DFT results

r2SCAN+rVV10 and r2SCAN gives rhombohedral Bi₂GeSe₄ (space group R3m, No. 160) a max. thickness-shear k² of 5.5 %, a maximum effective transverse piezoelectric coefficient e31,f of 0.76 C m⁻² and a largest energy harvesting figure of merit e31,f²/ε of 1.3 GPa.
DFT-r2SCAN gives tetragonal Ho₂Ge₂O₇ (space group P4₁2₁2, No. 92) a max. thickness-shear k² of 0.0 %, a maximum effective transverse piezoelectric coefficient e31,f of 0.09 C m⁻² and a largest energy harvesting figure of merit e31,f²/ε of 0.08 GPa.
r2SCAN+rVV10 and r2SCAN gives chalcopyrite MgSnAs₂ a max. thickness-shear k² of 0.2 %, a maximum effective transverse piezoelectric coefficient e31,f of 0.09 C m⁻² and a largest energy harvesting figure of merit e31,f²/ε of 0.1 GPa.
DFT-r2SCAN gives orthorhombic CuGeON (space group Pmc2₁, No. 26) a max. thickness-shear k² of 5.2 %, a maximum effective transverse piezoelectric coefficient e31,f of 0.50 C m⁻² and a largest energy harvesting figure of merit e31,f²/ε of 4.1 GPa.